## LiMgPt3Si (R3m)
HSE06 results
volume per atom: 16 Å^3/atom

## MnFe3Pd3Ni (Pmm2), +1.6% biaxial strain in the (001) plane
r2SCAN results
volume per atom: 14 Å^3/atom

## CsRbPdH4 (I-4m2)
B1WC results
computed lowest direct bandgap: 3.882 eV

## full-Heusler MnCo2Sn, +3% uniaxial strain along [110], other dimensions held
HSE06 results
computed electronic band gap: 0.0 eV

## RhPd2Pt2 (C2/m)
SCAN+rVV10 results
density of states within about 0.2 eV of the Fermi energy: 1.734 states/eV per atom

## C10H12P2O4 (P-1)
r²SCAN+D3(BJ) results
crystallographic density D_x: 1.463 g/cm^3
average nearest-neighbor distance: 1.214 Å
length of lattice vector a: 5.490 Å
unit-cell parameter b: 6.244 Å
unit cell dimension c: 8.882 Å
mean bond length between the P site and its 2 nearest neighbours: 1.413 Å

## Y4Pt4Ga (C2/m)
r²SCAN+rVV10 results
volume per atom: 21 Å^3/atom

## C7H3F2N (P21/m)
rVV10 results
computed electronic band gap: 3.2 eV

## Sr3MnN3 (P6_3/m)
LDA results
density of states within about 0.4 eV of the Fermi energy: 0.503 states/eV per atom
spin polarization near E_F: 46.90 %
max. atomic spin moment m_s: 1.036 Bohr magnetons

## Mg2LaAs2 (P-3m1), +4.5% biaxial strain in the (0001) plane
PET-MAD-S 1.6 (machine-learned potential) results
volume per atom: 26 Å^3/atom

## MnS2 (Fmm2)
PBEsol+SOC results
magnetization M: 0.7 μB per atom

## Al3Mo2Cu (P4/mmm), -1% biaxial strain in the (001) plane
HSE06 results
computed electronic band gap: 0.0 eV